Calculated properties

## lead titanium oxide (PbTi3O7) (space group P2_1/m)
DFT (r2SCAN) results
shear modulus: 73 GPa
Young's modulus: 189 GPa

## Ag4TeSe5 (space group I4/m)
DFT (r2SCAN) results
shear modulus: 22 GPa
Young's modulus: 61 GPa

## RhH (space group Fm-3m)
DFT (r2SCAN) results
shear modulus: 90.6 GPa
Young's modulus: 242 GPa

## CsAgTeS3 (space group P2_13)
r2SCAN+rVV10 results
shear modulus: 5 GPa
Young's modulus: 13 GPa